formation of neutral [Sn(C$_3$H$_2$O$_4$)(H$_2$O)$_2$] plus H$_2$O and H⁺ from the [Sn(C$_3$H$_3$O$_4$)(H$_2$O)$_3$]⁺ cation in water, ligand, in any protonation state: malonate
functional: DLPNO-CCSD(T)/CBS//B3LYP-D4 plus ωB97M-V/SMD solvation with no outer waters and a literature proton hydration energy
remark: the same calculation in ωB97M-V/SMD missed its lab check; the method's mean absolute error on like measurements is 4.4 log units
pK_a at 25 °C: -3.3